When EuSbO2Br [Cmcm, orthorhombic] is calculated with r2SCAN, the depth of the opposite-spin VBM below the overall VBM is 2.91 eV and the spin splitting between the conduction band edges is 0.06 eV. When KTl2UCl8 [P2/m, monoclinic] is calculated with r2SCAN+rVV10, the depth of the opposite-spin VBM below the overall VBM is 0.03 eV and the spin splitting between the conduction band edges is 0.30 eV. We ran r2SCAN on Na5AmNbP4 [Cc, monoclinic] and found that its depth of the opposite-spin VBM below the overall VBM is 1.13 eV and its spin splitting between the conduction band edges is 0.39 eV. We ran r2SCAN+U on ordered CeBr2.5Cl0.5 [Pm, monoclinic] and found that its depth of the opposite-spin VBM below the overall VBM is 0.63 eV and its spin splitting between the conduction band edges is 0.89 eV. We ran r2SCAN on Gd3TaO7 [Cmcm, orthorhombic] and found that its depth of the opposite-spin VBM below the overall VBM is 0.36 eV and its spin splitting between the conduction band edges is 0.10 eV. We ran r2SCAN on MgV3O9 [C2/c, monoclinic] and found that its depth of the opposite-spin VBM below the overall VBM is 0.27 eV and its spin splitting between the conduction band edges is 2.77 eV. When Li2FePuO6 [R3] is calculated with r2SCAN+U, the depth of the opposite-spin VBM below the overall VBM is 0.29 eV and the spin splitting between the conduction band edges is 0.42 eV. When NaNpSe2 [R-3m] is calculated with r2SCAN+rVV10, the depth of the opposite-spin VBM below the overall VBM is 1.85 eV and the spin splitting between the conduction band edges is 0.58 eV. When KNaIrF6 [P312] is calculated with r2SCAN, the depth of the opposite-spin VBM below the overall VBM is 0.29 eV and the spin splitting between the conduction band edges is 2.75 eV. We ran r2SCAN on Rb3MnH8 [P63mc, hexagonal] and found that its depth of the opposite-spin VBM below the overall VBM is 0.00 eV and its spin splitting between the conduction band edges is 0.69 eV. We ran r2SCAN+rVV10 on SrPuH2Cl8 [C2/m] and found that its depth of the opposite-spin VBM below the overall VBM is 0.52 eV and its spin splitting between the conduction band edges is 1.00 eV. When Ba2CoNpO6 [Fm-3m, cubic] is calculated with r2SCAN+U, the depth of the opposite-spin VBM below the overall VBM is 0.07 eV and the spin splitting between the conduction band edges is 0.21 eV. When Fr2CuMnS4 [Fddd, orthorhombic] is calculated with r2SCAN+rVV10, the depth of the opposite-spin VBM below the overall VBM is 0.18 eV and the spin splitting between the conduction band edges is 0.95 eV. When AgNpBr6 [C2/m, monoclinic] is calculated with r2SCAN+rVV10, the depth of the opposite-spin VBM below the overall VBM is 0.01 eV and the spin splitting between the conduction band edges is 1.69 eV. We ran r2SCAN+U on V3O4F2 [Pc] and found that its depth of the opposite-spin VBM below the overall VBM is 2.17 eV and its spin splitting between the conduction band edges is 1.28 eV. We ran r2SCAN on Ag3F4 [I-42d, tetragonal] and found that its depth of the opposite-spin VBM below the overall VBM is 0.22 eV and its spin splitting between the conduction band edges is 0.95 eV.